First-principles data

According to r2SCAN, vacancy-assisted tantalum migration in iridium monosilicide [Pnma, #62] (substitutional on the Ir site, paired with an Ir vacancy, b < a < c setting) (remark: not checked against measurements) has a solute–vacancy binding energy (positive = attractive) of 0.17 eV.
At the RPBE on r2SCAN geometries level, In migration by the vacancy mechanism in NbC [Fm-3m] (on C's site, paired with a vacancy of C) (remark: not checked against measurements; the ideal crystal is unstable in this method) shows a solute–vacancy binding energy (positive = attractive) of -0.05 eV.
According to r2SCAN, vacancy-assisted hafnium migration in molybdenum monophosphide [P6̄m2, #187] (substitutional on the Mo site, paired with V_Mo) (remark: not checked against measurements; a structure wasn't relaxed in its final electronic state) has a solute–vacancy binding energy (positive = attractive) of 0.05 eV.
According to r2SCAN, vacancy-assisted osmium migration in zirconium disilicide [Cmcm, #63] (on Zr's site, paired with a Zr vacancy, axes c < a < b) (remark: not checked against measurements) has a solute–vacancy binding energy (positive = attractive) of 0.19 eV.
According to r2SCAN, Ti migration by the vacancy mechanism in ZrB2 [P6/mmm] (on Zr's site, paired with a vacancy of Zr) (remark: not checked against measurements; may not be converged with the cell's size) has a solute–vacancy binding energy (positive = attractive) of 0.06 eV.